At the PBEsol level, neutral v_Se in Pd3Se2 [R32, rhombohedral] (45-atom simulation cell) shows a D(E) averaged from about 0.4 eV below to about 0.4 eV above E_F of 0.457 states/eV per atom.
According to v2-sregTM, Ti_Zr in CaZrP2 [R-3m, rhombohedral] (1/7 substitution) has a D(E) averaged from about 0.4 eV below to about 0.4 eV above E_F of 0.171 states/eV per atom.
At the r²SCAN level, neutral v_C in ZrNbAlC [P-6m2, hexagonal] (32-atom simulation cell) shows a D(E) averaged from about 0.4 eV below to about 0.4 eV above E_F of 0.461 states/eV per atom.
At the PBEsol level, neutral v_Si (6-fold site) in Sc3Si5 [P1, triclinic] (32-atom simulation cell) shows a D(E) averaged from about 0.4 eV below to about 0.4 eV above E_F of 0.371 states/eV per atom.
At the PBEsol level, Mg substituting for Ti in Ti3AuC [Pm-3m] (1 in 21) shows a D(E) averaged from about 0.4 eV below to about 0.4 eV above E_F of 0.660 states/eV per atom.
When UGeTe (I4/mmm) is measured, the ordered moment is 1.5 μB (UGeTe type, for U). At the mBEEF level, UGeTe [I4/mmm, tetragonal] shows a D(E) averaged from about 0.4 eV below to about 0.4 eV above E_F of 1.941 states/eV per atom, a spin polarization near E_F of 84.01 % and a largest on-site spin moment of 2.048 μB.
According to PBEsol, YAgAl2 [C2/m, monoclinic] has a D(E) averaged from about 0.4 eV below to about 0.4 eV above E_F of 0.526 states/eV per atom.
According to HSE03, Ir substituting for Ag in phi-AgIn2 [I4/mcm] (1 in 8) has a D(E) averaged from about 0.4 eV below to about 0.4 eV above E_F of 0.356 states/eV per atom.
At the r2SCAN+rVV10 level, Nb_Cr in Ba2ZrCrO6 [Fm-3m, cubic] (1/4 substitution) shows a D(E) averaged from about 0.4 eV below to about 0.4 eV above E_F of 0.230 states/eV per atom, a spin polarization near E_F of 99.97 %, a net spin magnetic moment per cell of 7 μB and a largest on-site spin moment of 2.099 μB.
At the HSE06 level, MgMn2Rh3 [P4/mmm, tetragonal] shows a D(E) averaged from about 0.4 eV below to about 0.4 eV above E_F of 0.578 states/eV per atom, a spin polarization near E_F of 34.75 % and a largest on-site spin moment of 4.212 μB.
According to r²SCAN, Mg3Y2LuIr2Au [Amm2] has a D(E) averaged from about 0.4 eV below to about 0.4 eV above E_F of 0.564 states/eV per atom and an energy of mixing ΔE_mix (reference states: Mg3Y3Ir2Au and Mg3Lu3Ir2Au, both in space group P-62m) of 0.468 meV/atom.
According to HSE06, neutral v_Ca in CaCuZnAl [R3m, rhombohedral] (32-atom simulation cell) has a D(E) averaged from about 0.4 eV below to about 0.4 eV above E_F of 0.312 states/eV per atom.